DFT results

LiFe3C (Pm-3m) | SevenNet-0 (machine-learned potential) | volume per atom: 11 Å³/atom
AgCsS3 (C2/c) | MACE-MPA-0 (machine-learned potential) | E_form: -0.4 eV per atom
Sc2MnRh3 (Cmmm) | HSE | net magnetic moment μ: 0.8 Bohr magnetons per atom
PtCaAs (Pmc2_1) | PET-OMat-S (machine-learned potential) | volume per atom: 22 Å³/atom
Cu3Au-type Ni3Pt | r²SCAN | DOS within ~0.2 eV of EF: 1.227 states/eV per atom | mean magnitude of the group velocity on the Fermi surface: 2.989 10⁵ m/s | spin polarization near the Fermi level: -74.65 % | largest local magnetic moment (spin contribution): 0.879 μ_B | orbital magnetic moment of the most magnetic element: 0.035 μ_B
Ti5GeSb2 (I4/mcm), (101) surface, 11.5 Å film | DFT-LDA (remark: doubtful: it includes the strain energy of another functional's geometry) | surface energy per unit area: 1.8 J/m^2
SnPd3Mg2 (11-20) surface (P-3m1), 11.3 Å thick film | r2SCAN+D3(BJ) | calculated electronic band gap: 0.0 eV
ordered Rb0.5Na0.5MgBi (P4mm), neutral missing Mg atom, supercell size: 24 atoms | GGA-PBEsol (remark: doubtful) | net μ_spin per cell: 0.225 μ_B | largest local magnetic moment (spin contribution): 0.029 μ_B
Zn3CdBe3S7 (R3m), neutral Li in an interstitial position, 42 atoms per supercell, pure elements as reference | PBEsol+D3(BJ) (remark: doubtful: it includes the strain energy of another functional's geometry) | defect formation enthalpy ΔHf: 0.3 eV
Fe2V3Nb3 (Fmmm) | GGA-PBEsol | avg. distance from V to its 8 NNs: 2.619 Å
Al5Ga2N7 (Imm2), C at the N position (site 2 of 4), 2.86% C-doped | GGA-PBEsol | net μ_spin per cell: 1 μ_B | largest local magnetic moment (spin contribution): 0.378 μ_B
Pd4HfCa3 (P4/mmm), Ti at the Hf position, site fraction 1/4 | GGA-PBEsol | DOS within ~0.4 eV of EF: 0.527 states/eV per atom